β-Ga<sub>2</sub>O<sub>3</sub> (space group C2/m) doped with 3.2×10²¹ cm⁻³ Mo (8.33% substitution on the Ga sublattice), periodic array of neutral dopants, site beside 6 O, at the undoped r2SCAN lattice, no spin-orbit coupling by r2SCAN (remark: not checked against measurements) -> calculated mean energy of the lowest majority-spin impurity band in the gap (above the valence band edge) 2.36 eV, calculated bottom of the lowest majority-spin impurity band in the gap (above the valence band edge) 2.21 eV, calculated top of the lowest majority-spin impurity band in the gap (above the valence band edge) 2.47 eV, filling of the lowest majority-spin dopant-induced band inside the gap 100 %, share on Mo of the lowest majority-spin impurity band in the gap 82 %, share on Mo's neighbors of the lowest majority-spin impurity band in the gap 9 %
indium-doped 4H-SiC (P6_3mc) containing 1.3×10²¹ cm⁻³ of substitutional In_C (2.78% of that sublattice), periodic array of neutral dopants, site beside 4 Si (hexagonal), at the undoped r2SCAN lattice, site symmetry 3m, no spin-orbit coupling by r2SCAN (remark: not checked against measurements; another form is close in energy, and other methods may prefer it) -> calculated mean energy of the lowest majority-spin impurity band in the gap (above the valence band edge) 1.09 eV, calculated bottom of the lowest majority-spin impurity band in the gap (above the valence band edge) 0.88 eV, calculated top of the lowest majority-spin impurity band in the gap (above the valence band edge) 1.19 eV, filling of the lowest majority-spin dopant-induced band inside the gap 100 %, share on In of the lowest majority-spin impurity band in the gap 33 %, share on In's neighbors of the lowest majority-spin impurity band in the gap 27 %
3C-SiC (F-43m) with In on 3.12% of the C sites (1.5×10²¹ cm⁻³), periodic array of neutral dopants, at the undoped r2SCAN lattice, no spin-orbit coupling by HSE06 on r2SCAN geometries (remark: not checked against measurements) -> calculated mean energy of the lowest majority-spin impurity band in the gap (above the valence band edge) 1.23 eV, calculated bottom of the lowest majority-spin impurity band in the gap (above the valence band edge) 1.23 eV, calculated top of the lowest majority-spin impurity band in the gap (above the valence band edge) 1.93 eV, filling of the lowest majority-spin dopant-induced band inside the gap 100 %, share on In of the lowest majority-spin impurity band in the gap 32 %, share on In's neighbors of the lowest majority-spin impurity band in the gap 28 %
P63mc phase of GaN incorporating 2.7×10²¹ Ge atoms per cm³ in place of 6.25% of its N atoms, periodic array of neutral dopants, at the undoped r2SCAN lattice, no spin-orbit coupling by HSE06 on r2SCAN geometries (remark: not checked against measurements; the valence band edge is ill-defined) -> calculated mean energy of the lowest majority-spin impurity band in the gap (above the valence band edge) 0.20 eV, calculated bottom of the lowest majority-spin impurity band in the gap (above the valence band edge) -0.08 eV, calculated top of the lowest majority-spin impurity band in the gap (above the valence band edge) 0.75 eV, filling of the lowest majority-spin dopant-induced band inside the gap 100 %, share on Ge of the lowest majority-spin impurity band in the gap 31 %, share on Ge's neighbors of the lowest majority-spin impurity band in the gap 33 %
Ga-doped 3C-SiC (F-43m) with 3.7% of the C sites substituted (1.8×10²¹ cm⁻³), periodic array of neutral dopants, at the undoped r2SCAN lattice, no spin-orbit coupling by HSE06 on r2SCAN geometries (remark: not checked against measurements; the valence band edge is ill-defined) -> calculated mean energy of the lowest majority-spin impurity band in the gap (above the valence band edge) 0.12 eV, calculated bottom of the lowest majority-spin impurity band in the gap (above the valence band edge) -0.13 eV, calculated top of the lowest majority-spin impurity band in the gap (above the valence band edge) 1.46 eV, filling of the lowest majority-spin dopant-induced band inside the gap 100 %, share on Ga of the lowest majority-spin impurity band in the gap 36 %, share on Ga's neighbors of the lowest majority-spin impurity band in the gap 30 %
SnO<sub>2</sub> (space group P42/mnm) with 3.12% of the Sn atoms replaced by Mo (8.6×10²⁰ cm⁻³), periodic array of neutral dopants, at the undoped r2SCAN lattice, no spin-orbit coupling by TASK on r2SCAN geometries (remark: not checked against measurements) -> calculated mean energy of the lowest majority-spin impurity band in the gap (above the valence band edge) 1.62 eV, calculated bottom of the lowest majority-spin impurity band in the gap (above the valence band edge) 1.61 eV, calculated top of the lowest majority-spin impurity band in the gap (above the valence band edge) 1.62 eV, filling of the lowest majority-spin dopant-induced band inside the gap 100 %, share on Mo of the lowest majority-spin impurity band in the gap 77 %, share on Mo's neighbors of the lowest majority-spin impurity band in the gap 8 %
SnO<sub>2</sub>:Mo (P42/mnm, 4.17% of the Sn sublattice, [Mo] = 1.1×10²¹ cm⁻³), periodic array of neutral dopants, at the undoped r2SCAN lattice, no spin-orbit coupling by TASK on r2SCAN geometries (remark: not checked against measurements) -> calculated mean energy of the lowest majority-spin impurity band in the gap (above the valence band edge) 1.62 eV, calculated bottom of the lowest majority-spin impurity band in the gap (above the valence band edge) 1.62 eV, calculated top of the lowest majority-spin impurity band in the gap (above the valence band edge) 1.63 eV, filling of the lowest majority-spin dopant-induced band inside the gap 100 %, share on Mo of the lowest majority-spin impurity band in the gap 77 %, share on Mo's neighbors of the lowest majority-spin impurity band in the gap 8 %
β-Ga2O3 (C2/m) with Mo on 2.5% of the Ga sites (9.5×10²⁰ cm⁻³), periodic array of neutral dopants, site beside 6 O, at the undoped r2SCAN lattice, no spin-orbit coupling by LAK on r2SCAN geometries (remark: not checked against measurements) -> calculated mean energy of the lowest majority-spin impurity band in the gap (above the valence band edge) 2.21 eV, calculated bottom of the lowest majority-spin impurity band in the gap (above the valence band edge) 2.20 eV, calculated top of the lowest majority-spin impurity band in the gap (above the valence band edge) 2.22 eV, filling of the lowest majority-spin dopant-induced band inside the gap 100 %, share on Mo of the lowest majority-spin impurity band in the gap 82 %, share on Mo's neighbors of the lowest majority-spin impurity band in the gap 9 %
Al-doped 3C-SiC (F-43m) with 3.7% of the C sites substituted (1.8×10²¹ cm⁻³), periodic array of neutral dopants, at the undoped r2SCAN lattice, no spin-orbit coupling by LAK on r2SCAN geometries (remark: not checked against measurements; the valence band edge is ill-defined) -> calculated mean energy of the lowest majority-spin impurity band in the gap (above the valence band edge) 0.60 eV, calculated bottom of the lowest majority-spin impurity band in the gap (above the valence band edge) 0.15 eV, calculated top of the lowest majority-spin impurity band in the gap (above the valence band edge) 1.60 eV, filling of the lowest majority-spin dopant-induced band inside the gap 100 %, share on Al of the lowest majority-spin impurity band in the gap 22 %, share on Al's neighbors of the lowest majority-spin impurity band in the gap 35 %
Al-doped 3C-SiC (F-43m) with 6.25% of the C sites substituted (3.0×10²¹ cm⁻³), periodic array of neutral dopants, at the undoped r2SCAN lattice, no spin-orbit coupling by r2SCAN (remark: not checked against measurements; its carriers are neither clearly free nor bound; the valence band edge is ill-defined) -> calculated mean energy of the lowest majority-spin impurity band in the gap (above the valence band edge) 0.71 eV, calculated bottom of the lowest majority-spin impurity band in the gap (above the valence band edge) 0.51 eV, calculated top of the lowest majority-spin impurity band in the gap (above the valence band edge) 1.39 eV, filling of the lowest majority-spin dopant-induced band inside the gap 100 %, share on Al of the lowest majority-spin impurity band in the gap 21 %, share on Al's neighbors of the lowest majority-spin impurity band in the gap 33 %